Calculated properties

When the Mn-Fe-Pt compound MnFe5Pt6 (Cmmm, #65) is calculated with r2SCAN, the Drude plasma frequency is 3.82 eV, the RMS Fermi velocity is 4.01 ×10⁵ m/s, the electrical resistivity times electron MFP is 14.8 ×10⁻¹⁶ Ω m², the min. plasma freq. is 3.71 eV, the largest intraband plasma frequency is 4.03 eV and the product of resistivity and electron mean free path along the most favourable axis is 14.2 ×10⁻¹⁶ Ω m².

We ran r2SCAN on strontium palladium arsenide (SrPd2As2) (I4/mmm, #139) and found that its Drude plasma frequency is 4.52 eV, its RMS Fermi velocity is 7.33 ×10⁵ m/s, its electrical resistivity times electron MFP is 19.2 ×10⁻¹⁶ Ω m², its min. plasma freq. is 2.93 eV, its largest intraband plasma frequency is 5.13 eV and its product of resistivity and electron mean free path along the most favourable axis is 14.8 ×10⁻¹⁶ Ω m².

We ran r2SCAN on the Y-Ru-Ga compound Y2RuGa3 (R-3m, #166) and found that its Drude plasma frequency is 3.93 eV, its RMS Fermi velocity is 4.26 ×10⁵ m/s, its electrical resistivity times electron MFP is 14.5 ×10⁻¹⁶ Ω m², its min. plasma freq. is 3.54 eV, its largest intraband plasma frequency is 4.12 eV and its product of resistivity and electron mean free path along the most favourable axis is 13.7 ×10⁻¹⁶ Ω m².

We ran r2SCAN on TaH (Cccm) and found that its Drude plasma frequency is 5.80 eV, its RMS Fermi velocity is 7.91 ×10⁵ m/s, its electrical resistivity times electron MFP is 12.4 ×10⁻¹⁶ Ω m², its min. plasma freq. is 5.27 eV, its largest intraband plasma frequency is 6.14 eV and its product of resistivity and electron mean free path along the most favourable axis is 11.3 ×10⁻¹⁶ Ω m².

We ran r2SCAN on Sr2PdAu4Sn3 (P-4m2) and found that its Drude plasma frequency is 4.66 eV, its RMS Fermi velocity is 7.03 ×10⁵ m/s, its electrical resistivity times electron MFP is 16.4 ×10⁻¹⁶ Ω m², its min. plasma freq. is 3.45 eV, its largest intraband plasma frequency is 5.16 eV and its product of resistivity and electron mean free path along the most favourable axis is 13.3 ×10⁻¹⁶ Ω m².

We ran r2SCAN on Ti4GeSb7 (Pm) and found that its Drude plasma frequency is 2.03 eV, its RMS Fermi velocity is 2.97 ×10⁵ m/s, its electrical resistivity times electron MFP is 38.4 ×10⁻¹⁶ Ω m², its min. plasma freq. is 0.84 eV, its largest intraband plasma frequency is 2.72 eV and its product of resistivity and electron mean free path along the most favourable axis is 22.2 ×10⁻¹⁶ Ω m².

We ran r2SCAN on HfNi7 (Fm-3m) and found that its Drude plasma frequency is 3.51 eV, its RMS Fermi velocity is 2.53 ×10⁵ m/s, its electrical resistivity times electron MFP is 12.3 ×10⁻¹⁶ Ω m² and its transport spin polarization is 8 %.

When the Sc-Co-Rh compound Sc2CoRh (P4/mmm, #123) is calculated with r2SCAN, the Drude plasma frequency is 3.42 eV, the RMS Fermi velocity is 5.16 ×10⁵ m/s, the electrical resistivity times electron MFP is 24.2 ×10⁻¹⁶ Ω m², the min. plasma freq. is 3.31 eV, the largest intraband plasma frequency is 3.47 eV and the product of resistivity and electron mean free path along the most favourable axis is 23.7 ×10⁻¹⁶ Ω m².

We ran r2SCAN on the Ti-Cd compound TiCd (P4/nmm, #129) and found that its Drude plasma frequency is 4.21 eV, its RMS Fermi velocity is 4.57 ×10⁵ m/s, its electrical resistivity times electron MFP is 16.0 ×10⁻¹⁶ Ω m², its min. plasma freq. is 3.78 eV, its largest intraband plasma frequency is 4.41 eV and its product of resistivity and electron mean free path along the most favourable axis is 14.4 ×10⁻¹⁶ Ω m².

We ran r2SCAN on Mo2CrFe3 (R-3m) and found that its Drude plasma frequency is 2.08 eV, its RMS Fermi velocity is 1.28 ×10⁵ m/s, its electrical resistivity times electron MFP is 16.2 ×10⁻¹⁶ Ω m², its min. plasma freq. is 1.76 eV, its largest intraband plasma frequency is 2.22 eV and its product of resistivity and electron mean free path along the most favourable axis is 14.5 ×10⁻¹⁶ Ω m².

When lanthanum scandium silicide (La3ScSi2) (Immm, #71) is calculated with r2SCAN, the Drude plasma frequency is 2.22 eV, the RMS Fermi velocity is 2.68 ×10⁵ m/s, the electrical resistivity times electron MFP is 29.1 ×10⁻¹⁶ Ω m², the min. plasma freq. is 1.76 eV, the largest intraband plasma frequency is 2.68 eV and the product of resistivity and electron mean free path along the most favourable axis is 21.8 ×10⁻¹⁶ Ω m².

We ran r2SCAN on the Ba-Pt-Ga compound Ba3Pt4Ga2 (C2/m, #12) and found that its Drude plasma frequency is 2.83 eV, its RMS Fermi velocity is 4.52 ×10⁵ m/s, its electrical resistivity times electron MFP is 29.8 ×10⁻¹⁶ Ω m², its min. plasma freq. is 1.82 eV, its largest intraband plasma frequency is 3.77 eV and its product of resistivity and electron mean free path along the most favourable axis is 18.2 ×10⁻¹⁶ Ω m².

We ran r2SCAN on copper cadmium manganese sulfide (Cu2CdMnS4) (I-42m, #121) and found that its Drude plasma frequency is 2.18 eV, its RMS Fermi velocity is 3.20 ×10⁵ m/s, its electrical resistivity times electron MFP is 37.8 ×10⁻¹⁶ Ω m², its min. plasma freq. is 2.04 eV, its largest intraband plasma frequency is 2.45 eV and its product of resistivity and electron mean free path along the most favourable axis is 31.4 ×10⁻¹⁶ Ω m².

We ran r2SCAN+rVV10 on Ba6P3S (P2_1/c, #14) and found that its Drude plasma frequency is 0.95 eV, its RMS Fermi velocity is 2.04 ×10⁵ m/s, its electrical resistivity times electron MFP is 119 ×10⁻¹⁶ Ω m², its min. plasma freq. is 0.84 eV, its largest intraband plasma frequency is 1.08 eV and its product of resistivity and electron mean free path along the most favourable axis is 93.2 ×10⁻¹⁶ Ω m².

We ran r2SCAN on the La-Sc compound LaSc2 (P-3m1, #164) and found that its Drude plasma frequency is 2.65 eV, its RMS Fermi velocity is 2.88 ×10⁵ m/s, its electrical resistivity times electron MFP is 22.0 ×10⁻¹⁶ Ω m², its min. plasma freq. is 1.88 eV, its largest intraband plasma frequency is 2.96 eV and its product of resistivity and electron mean free path along the most favourable axis is 18.7 ×10⁻¹⁶ Ω m².

When WRh5Zn4 (P4/mmm) is calculated with r2SCAN, the Drude plasma frequency is 6.02 eV, the RMS Fermi velocity is 6.03 ×10⁵ m/s, the electrical resistivity times electron MFP is 8.57 ×10⁻¹⁶ Ω m², the min. plasma freq. is 4.58 eV, the largest intraband plasma frequency is 6.63 eV and the product of resistivity and electron mean free path along the most favourable axis is 7.08 ×10⁻¹⁶ Ω m².

When YPbSn (Cmcm) is calculated with r2SCAN, the Drude plasma frequency is 5.39 eV, the RMS Fermi velocity is 8.46 ×10⁵ m/s, the electrical resistivity times electron MFP is 15.2 ×10⁻¹⁶ Ω m², the min. plasma freq. is 4.64 eV, the largest intraband plasma frequency is 6.19 eV and the product of resistivity and electron mean free path along the most favourable axis is 12.1 ×10⁻¹⁶ Ω m².

When the Y-Ti compound YTi (Pbcm, #57) is calculated with r2SCAN, the Drude plasma frequency is 0.49 eV, the RMS Fermi velocity is 1.43 ×10⁵ m/s, the electrical resistivity times electron MFP is 323 ×10⁻¹⁶ Ω m², the min. plasma freq. is 0.48 eV, the largest intraband plasma frequency is 0.51 eV and the product of resistivity and electron mean free path along the most favourable axis is 312 ×10⁻¹⁶ Ω m².

We ran r2SCAN on A15 W3Si and found that its Drude plasma frequency is 6.02 eV, its RMS Fermi velocity is 7.29 ×10⁵ m/s and its electrical resistivity times electron MFP is 10.0 ×10⁻¹⁶ Ω m².

We ran r2SCAN on the V-W-Mo compound VW6Mo (P4/mmm, #123) and found that its Drude plasma frequency is 6.37 eV, its RMS Fermi velocity is 7.96 ×10⁵ m/s, its electrical resistivity times electron MFP is 10.8 ×10⁻¹⁶ Ω m², its min. plasma freq. is 6.36 eV, its largest intraband plasma frequency is 6.38 eV and its product of resistivity and electron mean free path along the most favourable axis is 10.6 ×10⁻¹⁶ Ω m².

When lanthanum aluminum silicide (LaAl3Si2) (P6/mmm, #191) is calculated with r2SCAN, the Drude plasma frequency is 6.05 eV, the RMS Fermi velocity is 7.48 ×10⁵ m/s, the electrical resistivity times electron MFP is 11.0 ×10⁻¹⁶ Ω m², the min. plasma freq. is 5.05 eV, the largest intraband plasma frequency is 7.67 eV and the product of resistivity and electron mean free path along the most favourable axis is 7.47 ×10⁻¹⁶ Ω m².

We ran r2SCAN on thallium cobalt protactinium sulfide (TlCoPaS3) (Cmcm, #63) and found that its Drude plasma frequency is 0.86 eV, its RMS Fermi velocity is 1.59 ×10⁵ m/s, its electrical resistivity times electron MFP is 114 ×10⁻¹⁶ Ω m², its min. plasma freq. is 0.16 eV, its largest intraband plasma frequency is 1.35 eV and its product of resistivity and electron mean free path along the most favourable axis is 47.6 ×10⁻¹⁶ Ω m².

When vanadium palladium boride (VPdB) (Cmcm, #63) is calculated with r2SCAN, the Drude plasma frequency is 5.05 eV, the RMS Fermi velocity is 3.97 ×10⁵ m/s, the electrical resistivity times electron MFP is 8.67 ×10⁻¹⁶ Ω m², the min. plasma freq. is 2.74 eV, the largest intraband plasma frequency is 5.91 eV and the product of resistivity and electron mean free path along the most favourable axis is 6.28 ×10⁻¹⁶ Ω m².

We ran r2SCAN on the La-Co-Zn-Ga compound LaCoZn2Ga (P4/mmm, #123) and found that its Drude plasma frequency is 2.90 eV, its RMS Fermi velocity is 4.48 ×10⁵ m/s, its electrical resistivity times electron MFP is 27.7 ×10⁻¹⁶ Ω m², its min. plasma freq. is 2.82 eV, its largest intraband plasma frequency is 3.05 eV and its product of resistivity and electron mean free path along the most favourable axis is 25.7 ×10⁻¹⁶ Ω m².